We ran AM05 on Ge_{Ni} in tetragonal Fe1 Ni2 S4 in I4_1/amd (1 in 8) and found that its DOS near EF (about ±0.4 eV) is 0.568 states/eV per atom.

We ran r2SCAN meta-GGA on La4NP2Bi in Cmcm (remark: doubtful: it includes the strain energy of another functional's geometry) and found that its formation energy from the elements is -1.60 eV atom⁻¹.